Simulation summary

| Compound | Space group | Functional | ΔE_hull [meV/atom] | Cohesive energy (E_coh) [eV atom⁻¹] | Crystal density [g/cm3] |
|---|---|---|---|---|---|
| C14H15ClO2 | P21 | r2SCAN+rVV10 | 166 | 4.87 | 1.43 |